First-principles data

r²SCAN run on ZnRh₂Ti₃ [P4/mmm, #123] finished: plasma frequency = 4.50 eV, rms Fermi velocity = 3.50 ×10⁵ m/s, resistivity times mean free path = 8.97 ×10⁻¹⁶ Ω m², lowest plasma frequency = 3.21 eV, highest plasma frequency = 5.02 eV, resistivity times mean free path along best axis = 7.19 ×10⁻¹⁶ Ω m²
r²SCAN run on Ru₄ScB₄ [I4₁/acd, #142] finished: colour CIELAB (L*) = 80, colour CIELAB (a*) = 0.00, colour CIELAB (b*) = 2, colour CIELAB (C*) = 2
r²SCAN run on Hg3ZrSe2F6 [P-3m1] finished: hole mass (in the ab plane) = 3.3 m_e, hole mass (along c) = 3.2 m_e
r²SCAN run on BiNiTe [P213] finished: states at Fermi level with spin-orbit coupling = 0.59 per eV per atom
r2SCAN+rVV10 run on Bi₃CmS₆ [P2₁/m, #11] finished: energy above hull = 10 meV/atom, cohesive energy = 3.93 eV/atom, density = 6.99 g/cm³, net moment = 0.00 μB per formula unit, formation energy with spin-orbit coupling = -0.801 eV/atom
r²SCAN run on Ni₂Gd₃ [C2/m, #12] finished: mean Bader charge (Gd) = 0.97 e, mean Bader charge (Ni) = -1.46 e
r2SCAN+rVV10 run on C₁₄H₂₆MgO₂₀S₂ [P-1, #2] finished: volume = 9.4 Å³/atom
r²SCAN run on Al₃Pt₂Y₂ [C2/m, #12] finished: resistivity times mean free path along worst axis = 24.1 ×10⁻¹⁶ Ω m², spin polarisation of current = 11 %
r²SCAN run on Pt₄SrGe₂ [P4₂/mnm, #136] finished: calculated band gap = 0.00 eV
r2SCAN+rVV10 run on AuNaSiH₆ [P1, #1] finished: nearest neighbours (Si–H) = 1.48 Å, nearest neighbours (Au–H) = 1.63 Å, nearest neighbours (Na–H) = 2.23 Å
r²SCAN run on Ni₆GeS₂ [I4mm, #107] finished: plasma frequency = 2.23 eV, rms Fermi velocity = 2.16 ×10⁵ m/s, resistivity times mean free path = 24.1 ×10⁻¹⁶ Ω m², lowest plasma frequency = 0.87 eV, highest plasma frequency = 2.66 eV, resistivity times mean free path along best axis = 17.1 ×10⁻¹⁶ Ω m²
r²SCAN run on FeMoTa₂ [Fm-3m, #225] finished: sizes of spin moments (with spin-orbit coupling, Fe) = 1.33 μB
r²SCAN run on ZnAuCu₁₄ [Amm2, #38] finished: electrons per atom (filled shells, Cu 3d) = 9.8, band centre from the Fermi level (filled shells, Cu 3d) = -2.98 eV, electrons per atom (filled shells, Au 5d) = 9.7, band centre from the Fermi level (filled shells, Au 5d) = -5.58 eV, electrons per atom (filled shells, Zn 3d) = 10, band centre from the Fermi level (filled shells, Zn 3d) = -7.84 eV
r²SCAN run on AgAsF₆ [P-31c, #163] finished: electrons per atom (filled shells, F 2p) = 5.6, band centre from the valence band top (filled shells, F 2p) = -4.31 eV
r²SCAN run on Hf6RuN [P-1] finished: formation energy = -0.65 eV/atom
r²SCAN run on PtPd₄Sr₂Sb₃ [P-4m2, #115] finished: nearest neighbours (Pd–Sb) = 2.59 Å, nearest neighbours (Pd–Pt) = 2.69 Å, nearest neighbours (Sr–Pd) = 3.39 Å